formula; space group; theory; result
titanium vanadium molybdenum silicide Ti2VMoSi4; Pmm2; DFT (r2SCAN); "crystallographic density Dx 5.152 g/cc; mean nearest-neighbor separation 2.567 Å; a-axis lattice constant 2.937 Å; b 7.989 Å; lattice parameter c 4.877 Å; mean bond length between the V site and its 12 nearest neighbours 2.707 Å"
beryllium mercury sulfide Be3HgS4; Cmmm; DFT (r2SCAN); cell volume per atom 14.8 Å3/atom